crystal & space group & case & theory & remark & result \\
\hline
trigonal Rh$_{2}$Ru & P$\bar{3}$m1 & neutral H interstitial, 27-atom cell & PBEsol & - & electronic density of states near the Fermi level (within about 0.4 eV) 1.059 states/eV per atom \\
hexagonal AlCTiW & P$\bar{6}$m2 & neutral Al vacancy (next to 6 Al and 6 W), 32-atom cell & r2SCAN & - & electronic density of states near the Fermi level (within about 0.4 eV) 0.441 states/eV per atom \\
Ti5Ge2Sb & I4/mcm & neutral Sb-on-Ge antisite, 32-atom cell & HSE06 & - & electronic density of states near the Fermi level (within about 0.4 eV) 0.637 states/eV per atom \\
rhombohedral Al$_{2}$CuNiPt$_{2}$ & R3m & - & r2SCAN+SOC & - & electronic density of states near the Fermi level (within about 0.4 eV) 0.506 states/eV per atom \\
Ti5MnIr6 & P2/m & Ta substituting for Ti (next to 8 Ir and 4 Ti), 1 in 10 & r2SCAN+rVV10 & not the ground state & electronic density of states near the Fermi level (within about 0.4 eV) 0.623 states/eV per atom; spin polarization near the Fermi level -6.79 %; M$_{tot}$ per cell 8.679 μB; largest atomic spin magnetic moment 3.974 μB \\
tetragonal titanium trialuminide & I4/mmm & substitutional Re on the Ti site (site 1 of 2), 25% Re & LDA (VWN) & - & electronic density of states near the Fermi level (within about 0.4 eV) 0.466 states/eV per atom \\
tetragonal SeSiTh & I4/mmm & neutral Se-on-Si antisite, 30-atom cell & HSE06 & doubtful & electronic density of states near the Fermi level (within about 0.4 eV) 0.154 states/eV per atom \\
La3NiAl5 & P-62m & Sn substituting for Al (6-fold site), 10% Sn & HISS+SOC & - & electronic density of states near the Fermi level (within about 0.4 eV) 0.368 states/eV per atom \\